Calculated properties

r2SCAN gives a random alloy of Ta1.5Sb0.5O5 (space group C2/c) an alloy formation energy relative to the end members of -7.9 meV/atom, an alloy interaction parameter of -0.147 eV per shared site, a ρ_calc of 8.24 g/cm3 and an excess volume over the linear Vegard interpolation between end members of 0.0 %.
r2SCAN gives Si at infinite dilution in cubic Ti₇TaC₈ (space group Fm-3m) (remark: it replaces C; with a chemical potential of -1.02 eV for the replaced atom) a solution enthalpy referenced to the pure solute element of 2.36 eV.